compound, case, theory, remark, ΔE_el(quartet → doublet) [eV]
gaseous Mo(acac)2⁺, "quartet, cation of: bis(acetylacetonato)molybdenum", r²SCAN-D4//ωB97X-D3(BJ), -, 0.44
gaseous TaClBr, name: bromochlorotantalum, ωB97M-V//ωB97X-D3(BJ), "the doublet is spin-contaminated, so the true gap may differ much; a ground state's spin is unsure", -0.02